First-principles data

Crystal; Case; Functional; Remark; Desorption energy of the two gaseous products together [eV]
amorphous SiO2 with 4.1 OH per nm²; "etch step (*O)SiF3 + HF(g) + NH3(g) → *OH + NH3(g) + SiF4(g) (HF breaking the last Si-O back bond, with NH3 as the proton's relay; once the site has reacted with 2 HF), at a site where one Si atom starts bonded to F at 1.57, F at 1.57, F at 1.57, O at 1.59 Å, 1.45 nm² cell"; rev-vdW-DF2//r2SCAN+rVV10; "not checked against measurements; one patch of a glass that a learned potential made; one site of one small amorphous model; the surface is metastable, as it has a lower form"; 0.82